{"formula": "rhombohedral CoGa3(BO3)4", "sg": "R-3, #148", "xc": "DFT (r2SCAN)", "volume [Å³ per atom]": 8.4}
{"formula": "CuBi2Sb2", "sg": "R-3m", "xc": "r²SCAN+D4", "density [g/cm³]": 8.67, "energy above competing phases [meV/atom]": 143, "states at Fermi level [per eV per atom]": 0.38}
{"formula": "monoclinic PbZn(BO3)2", "sg": "P2/c, #13", "xc": "r²SCAN+rVV10", "net moment [μB per atom]": 0.00}
{"formula": "monoclinic Zn6InAl8Sb9Te6", "sg": "C2, #5", "xc": "r²SCAN+rVV10", "density [g/cm³]": 4.91, "energy above competing phases [meV/atom]": 30, "cohesive energy [eV/atom]": 3.09}
{"formula": "A15 Mo3Pt", "sg": "Pm-3n, #223", "case": "(210) surface", "xc": "DFT (r2SCAN)", "work function [eV]": 4.51}
{"formula": "monoclinic Sr2YPaO6", "sg": "P21/c, #14", "case": "(001) surface", "xc": "DFT (r2SCAN)", "surface energy [J/m²]": 1.06}
{"formula": "trigonal Cs3BiV2O8", "sg": "P-3m1, #164", "xc": "hybrid DFT (HSE06)", "theoretical least direct gap [eV]": 4.77, "theoretical band gap with spin-orbit coupling [eV]": 4.10}
{"formula": "rhombohedral SbB4As3O16", "sg": "R3, #146", "case": "neutral O-site vacancy, O-rich", "xc": "DFT (r2SCAN)", "defect formation energy [eV]": 2.13}
{"formula": "TiV2MoO10", "sg": "P21", "xc": "r²SCANh", "energy of formation [eV per atom]": -2.54}
{"formula": "monoclinic Lu2Sc4WN8", "sg": "Cm, #8", "case": "(121) surface", "xc": "DFT (r2SCAN)", "surface energy [J/m²]": 2.02}
{"formula": "tetragonal TaZnGa2", "sg": "P4/mmm, #123", "xc": "DFT (r2SCAN)", "net moment [μB per atom]": 0.00}
{"formula": "tau-boride Ni21B6Sb2", "case": "(100) surface", "xc": "DFT (r2SCAN)", "remark": "on (100), next to Ni", "barrier to splitting adsorbed H2O in r2SCAN [eV]": 0.55, "transition-state energy for splitting H2O in r2SCAN [eV]": -0.06, "energy of H2O's fragments side by side in r2SCAN [eV]": -1.31}